First-principles data

An O atom (bonded to 4 In; 3.53 Å from the defect) at an O vacancy holding one H (charge +1; as H on metal; the missing O was bonded to 3 In; nearest metals In at 2.1 Å, In at 2.3 Å, In at 2.4 Å, Zn at 3.1 Å and In at 3.8 Å) in amorphous In-Zn-O with In:Zn = 5:1 was studied in HSE06 on r2SCAN geometries (remark: such values missed their lab check; a learned potential made the glass; the sign means little, as η is near 1), where its electric quadrupole coupling constant C_Q of the O-17 nucleus equals -1.35 MHz. perovskite-type SrZrO3 in which germanium replaces 1 of the zirconium atoms in 8 formula units (unstressed P-1 cell, pseudocubic setting a ≤ b ≤ c, monodomain, constant strain, 0 K) was studied in DFT (LDA) (remark: not checked against measurements), where its a-axis relative permittivity between −1 and +1 MV/cm equals 35.9, its ΔP_a at E = 1 MV/cm equals 3.09 μC/cm2 and its energy-storage density W at E = 1 MV/cm (E ∥ a) equals 1.54 J/cm³. An H atom (of a hydroxyl; nearest O at 0.973 and 2.10 Å; its O has Zn at 1.97 Å (which has 4 O), Zn at 2.10 Å (3 O), Zn at 2.12 Å (4 O)) at interstitial H (charge -1; as a hydroxyl; nearest metals Zn at 2.6 Å, Zn at 2.7 Å, Zn at 2.9 Å, Ga at 3.0 Å and In at 3.2 Å) in amorphous In-Ga-Zn oxide (In:Ga:Zn = 1:3:6) was studied in HSE06 on r2SCAN geometries (remark: such values missed their lab check, which had only other elements; a learned potential made the glass; it may ionize in a larger cell; metals trap two of the electrons, and in HSE06 such forms are almost never as stable as charge +1), where its quadrupolar coupling C_Q(²H) equals 0.277 MHz and its η (EFG) equals 0.03. The removal of one surface atom as TaO2(g) on initially clean Ta(110) after adsorption of 9.8 O atoms per nm² (simulation cell with a 0.92 nm² cross-section parallel to the surface) was studied in r2SCAN+rVV10 (remark: not checked against measurements; an upper bound), where its energy of removal at the most favourable site found, using surface ligands where any are needed equals 8.70 eV. the formation of NH2NH* and H* from N2H4* on the Mo(321) slab with Cp preadsorbed at a surface density of 2.4 nm⁻² (1.67 nm² of surface per periodic cell) was studied in rev-vdW-DF2 (remark: not checked against measurements; the layer has a lower arrangement that the search missed), where its reaction energy for separately adsorbed reactants and products equals -0.86 eV. An O atom (in CHO2; bonded to C, and to In of the surface; one of 2 alike) of reacted HCOOH (split into CHO2 (on In) and H (on O)) on adsorbate-free In2O3(111) in the bixbyite structure (surface concentration Γ = 0.56 nm⁻²) was studied in HSE06 ΔSCF on r2SCAN+rVV10 geometries (remark: not checked against measurements; other products may be lower), where its ΔBE(O 1s) vs. O bonded to C in HCOOH(g) equals -1.63 eV. Within RPBE on rescaled r2SCAN geometries, an interstitial N atom in NbAl3 in I4/mmm, #139 (most stable position, N coordination: 5 Al + 1 Nb, N source: N2(g)) (remark: not checked against measurements) is found to have an energy of solution ΔE_sol (ZPE not included) of 1.11 eV and an impurity solution energy after r2SCAN zero-point correction of 1.13 eV. Within DFT (r2SCAN), Be on In's site next to a vacancy of P in zinc-blende InP in F-43m (charge 0, atom: P with 1 Be at 2.14 Å and 3 In at 2.57 to 2.58 Å, 2.1 Å from the defect) (remark: the vacancy's electrons may be shared out unevenly) is found to have a net Bader charge on P in the ground state of -1.16 e and a shift in the QTAIM atomic charge of P from its value in the defect-free crystal of -0.34 e.